crystal & case & functional & remark & free-surface minus interface segregation energy per solute atom (Rice-Wang, negative = embrittling), with the solute on the TiN fracture surface [eV] \\
\hline
S at the Ru(0001)/TiN(111) coincidence interface with Ti-terminated TiN & 1.01 nm² of interface per solute atom, surface cell ratio 16:13, relative rotation 13.9°, residual TiN strain 0.3% / 0.3% & RPBE & the same calculation in r2SCAN missed its lab check; an idealized interface, with no sites tried inside the TiN; the conductor would break within itself first & -3.75 \\